| compound | system | theory | remark | areal number density of film O to electrode Ti contacts [per nm²] | d_min(O_film–Ti_electrode) [Å] | average length of interfacial contacts between O atoms of the film and Ti atoms of the electrode [Å] | areal number density of film Hf to electrode Ti contacts [per nm²] | d_min(Hf_film–Ti_electrode) [Å] | average length of interfacial contacts between Hf atoms of the film and Ti atoms of the electrode [Å] |
|---|---|---|---|---|---|---|---|---|---|
| MFM capacitor at V = 0 (film: Pca21 Hf0.5Zr0.5O2 (001), both electrodes: TiN (111) with Ti termination) | 8 cation planes thick, ordered alloy, rock-salt TiN strained to fit the film, abrupt single-domain model, polarization counted from cubic fluorite, with W in place of all the outermost cations and 1 O added for each outermost cation at its top interface, polarized away from the top interface, at the interface that the polarization points toward | r2SCAN+rVV10 | not checked against measurements; the film became distorted at an interface; the film reconstructed here | 22.7 | 2.08 | 2.18 | 12.6 | 2.87 | 3.28 |